First-principles data

rev-vdW-DF2 gives the reaction CF4* → CF3* + F* on Ir(100) (remark: this method missed its lab check) an energy barrier for the surface reaction from the adsorbed initial state of 1.97 eV and an apparent activation barrier, referenced to the gas-phase reactant of 1.81 eV.
r²SCAN-D4//ωB97X-D3(BJ) predicts that the gas-phase dissociative ionization e⁻ + SbH(iPr)2 → SbH(iPr) + iPr⁺ + 2 e⁻ (remark: not checked against measurements) has a 0 K thermochemical limit for the reaction of 9.34 eV.
DD-r²SCAN predicts that substitutional C on the O site in monoclinic zirconium oxide in P21/c, no. 14 (on O bonded to 3 Zr at 2.09 Å on average, magnetization 0 μB per cell at charge +4 and 1 μB per cell at charge +3) (remark: it has rearranged away from the named sites) has a total mass-weighted distortion ΔQ (+4/+3) of 2.30 amu^½ Å and a largest atom displacement on changing charge state, +4/+3 of 0.20 Å.
HSE06 ΔSCF on r²SCAN geometries predicts that the nearest metal to an H on metal at an O vacancy holding one H (charge -1; with two electrons trapped on metals) in amorphous In-Ga-Zn oxide (In:Ga:Zn = 2:1:2) (remark: not checked against measurements; a learned potential made the glass; without the cell's charged background, about 0.2 eV higher per unit of positive charge; most sites may ionize in a larger cell; some sites include a lasting rearrangement of the glass; most sites are probably less stable than at charge +1) has a Ga 2p core-level shift (CLS) averaged over 7 Ga sites and referenced to the mean Ga binding energy in the defect-free film of 0.01 eV, a lowest Ga 2p binding energy shift among 7 Ga sites with respect to the Ga average in the defect-free film of -0.29 eV, a Ga 2p binding energy minus its mean over Ga atoms in the defect-free film, highest of 7 sites where the atom in question is Ga of 0.25 eV, a ΔEB(Ga 2p) averaged over the 4 sites with a first coordination shell of 3 O and 1 H, measured from the mean Ga value in the film without defects of 0.03 eV and a ΔEB(Ga 2p) averaged over the 3 sites with a first coordination shell of 4 O and 1 H, measured from the mean Ga value in the film without defects of -0.02 eV.
LC-ωPBE-D3(BJ)/SMD//B3LYP-D4 with no outer waters gives the aqueous conversion of [Sn(H3SiO4)(OH)(H2O)2] (seesaw, singlet, ligand bound by 1 O, protonated at O ×3) to [Sn(H3SiO4)(OH)(H2O)] (trigonal pyramidal, singlet, ligand bound by 1 O, protonated at O ×3) (balanced by liquid water; ligand, in any protonation state: silicate) (remark: not checked against measurements) a ΔG°(25 °C) of -11.7 kJ mol⁻¹.
ωB97X-D3(BJ) gives the gas-phase reaction MoH2Cp2 + Si(OCH3)(OSiH3)3 → MoH(CH3O)Cp2 + SiH(OSiH3)3 (second reactant: a molecular model of a methoxy group; surface modeled: silica) an entropy of the singlet transition state relative to the separated reactants at 298 K and 1 bar of -234.0 J/(mol K) and a ΔZPE‡ (singlet, relative to separated reactants) of 7.6 kJ mol⁻¹.
r2SCAN gives the Ga interstitial in cubic scandium(III) oxide in Ia-3, no. 206 (at the lowest point of the migration energy curve) (remark: not checked against measurements) a V_rel (q = +3, EF = VBM) of 8.7 Å3 and a relaxation volume at charge +3, Fermi level at the bottom of the conduction band of 12.7 Å3.
RPBE on rescaled r²SCAN geometries predicts that (111) cleavage through a layer of substitutional Ti on Rh sites in Rh (metallic rhodium) in Fm-3m, no. 225 (Ti areal density 4.0 nm⁻², i.e. 1 per 4 in-plane primitive cells, uncharged cell, interlayer spacing 2.19 Å at the cut) (remark: not checked against measurements; may be of another magnetic state) has an ideal work of separation to form two relaxed surfaces of 3.88 J/m2.